{"compound": "interstitial H near the interface of nitrided SiO2 on the polar faces of 4H-SiC", "system": "2.1 Å into the 4H-SiC from interface 2, the C face, (000-1), of 4H-SiC against nitrided SiO2, bonded to 1 C at charge +1, bonded to 1 C at charge -1", "method": "HSE06", "remark": "one site in one model; this method missed its lab check", "transition level above valence band of 4H-SiC (+1/0) [eV]": 1.29, "transition level below conduction band of 4H-SiC (+1/0) [eV]": 1.85, "transition level above valence band of amorphous SiO2 (+1/0) [eV]": 3.58, "transition level below conduction band of amorphous SiO2 (+1/0) [eV]": 3.89, "transition level above valence band of 4H-SiC (0/-1) [eV]": 1.56, "transition level below conduction band of 4H-SiC (0/-1) [eV]": 1.58}